Q: What does r2SCAN give for O vacancy with 2 added F atoms near the amorphous HfO2/amorphous SiO2 interface (z = 1.5 Å into amorphous SiO2, with z = 0 at interface 1) (remark: one site in one model; shallow levels aren't counted)?
A: The charge state stable throughout the band gap of amorphous HfO2 is 0.00 e.